Calculated properties

According to DFT-LDA, As2 Ga1 In1 (space group Pmn2_1, orthorhombic) has an atomic volume of 25 A^3/atom.
According to MACE-MPA-0+D3(BJ) (machine-learned potential), Al1 As6 Ga5 (space group Cm, monoclinic) (biaxial ε_∥ = -1.5%, (001) plane) has an atomic volume of 22 A^3/atom.
At the r2SCAN+rVV10 level, Mo3 S4 Se4 Ti1 (space group Pmm2, orthorhombic) shows a lattice constant a of 3.263 Å, a unit-cell edge length b of 12.67 Å, a c of 5.685 Å, a ρ of 5.511 g/cm3, an average distance from each atom to its closest neighbor of 2.468 Å and a minimum distance from Mo to its nearest neighbors of 2.426 Å.
At the GFN1-xTB (tight binding) level, B8 aluminum phosphide ((0001)-plane biaxial strain: +1%, cell clamped out of plane) (remark: without LO-TO splitting) shows a highest optical phonon frequency at Γ of 267 1/cm.
At the DFT (PBEsol) level, Ca3MnO4 (space group C2/m) (+1% biaxial strain in the (010) plane) shows a total magnetic moment per atom of 0.6 μ_B/atom.
According to PET-OMat-S (machine-learned potential), Ag1 Cl6 Cs1 K1 Sb1 (space group P4_2/mmc, tetragonal) has an elastic constant C44 of 5.39 GPa, a Poisson's ratio (Voigt–Reuss–Hill average) of 0.346, a polycrystalline longitudinal sound velocity of 3.083 km s⁻¹, a speed of sound (shear waves, polycrystal) of 1.494 km s⁻¹ and a Debye temperature derived from elastic moduli of 158.1 K.
At the PBE+U level, CoNbF7 (space group P21/m) shows a largest on-site spin moment of 2.790 μB.
At the DFT-LDA level, Ag1 In2 Li1 Pt4 (space group P4/mmm, tetragonal) shows a formation energy per atom of -0.5 eV per atom.
According to DFT (PBEsol), Bi2 O10 Sb1 Ta1 (space group P4mm, tetragonal) (P = 1.5 GPa) has a lattice constant a of 5.438 Å, a c of 9.632 Å, a ρ of 5.134 g/cm3, an average distance from each atom to its closest neighbor of 1.945 Å, a minimum distance from O to its nearest neighbors of 1.814 Å and a longest O–neighbour distance in the first coordination sphere of 2.021 Å.
According to r2SCAN meta-GGA, zinc-blende iron mononitride (-0.8% [110] uniaxial strain) has a D(E) averaged from about 0.2 eV below to about 0.2 eV above E_F of 0.538 states/eV per atom and an average Fermi velocity of 4.143 10⁵ m/s.
According to r2SCAN meta-GGA, Ge2 Se1 Sn2 Te3 (space group Cm, monoclinic) (-0.75% [001] uniaxial strain) has a hole effective mass (harmonic mean over directions) of 0.236 m_0.
At the DFT (PBE) level, zirconium nitride (space group P6_3/mmc, hexagonal) shows a min. optical phonon freq. at Γ (imag. as negative) of 171.9 1/cm.
According to DFT (PBE), Au1 In1 Te2 (space group R-3m, rhombohedral) has a min. optical phonon freq. at Γ (imag. as negative) of 42.93 1/cm.
According to PET-MAD-S 1.6 (machine-learned potential), C2 Si1 W1 (space group P3m1, trigonal) (biaxial ε_∥ = +2.4%, (10-10) plane) has a strain energy E_s of 19.30 meV atom⁻¹ and a ⟨σ_∥⟩ (tension positive) of 11.09 GPa.
According to DFT (PBEsol), an isolated sheet of Ge1 S1 Se3 Sn1 (keeping the TiSnSSe3 lattice) (remark: doubtful) has a work function φ of 5.5 eV.
According to PBE+U, Eu1 Ni10 P2 (space group P4/nmm, tetragonal) has a formation energy per atom of -0.3 eV per atom.
At the r2SCAN meta-GGA level, I1 O6 Pb2 Rb1 (space group Fm-3m, cubic) (remark: doubtful) shows a hole effective mass (harmonic mean over directions) of 2.863 m_0.
According to PBE0@PBE, Ga3PAs2 (space group Cc) (+2.25% biaxial strain in the (010) plane) has a calculated lowest direct bandgap of 1.874 eV.
According to PBE+D3(BJ), Nb1 S1 Se1 (space group P3m1, trigonal) ((0001)-plane biaxial strain: +2.4%, cell clamped out of plane) (remark: doubtful) has a D(E) averaged from about 0.4 eV below to about 0.4 eV above E_F of 0.724 states/eV per atom.
At the PBE0@PBE level, Ba3 O9 Sn2 Zr1 (space group P4/mmm, tetragonal) (biaxial ε_∥ = -1.2%, (001) plane) shows a calculated band gap of 3.6 eV.
At the DFT-LDA level, SiSn (space group P63mc) (+1% biaxial strain in the (0001) plane) shows a strain energy E_s of 2.370 meV atom⁻¹ and a ⟨σ_∥⟩ (tension positive) of 1.399 GPa.
According to r2SCAN meta-GGA, cesium tetrachloroplatinate (space group P4/mmm, tetragonal) (remark: without LO-TO splitting) has a highest optical phonon frequency at Γ of 322 1/cm.
According to DFT (PBEsol), Ga2NAs (space group R3m) has an atomic volume of 17 A^3/atom.
According to DFT (PBEsol), Cr6CdGe (space group Pm-3) (+0.8% biaxial strain in the (001) plane) has an atomic volume of 13 A^3/atom.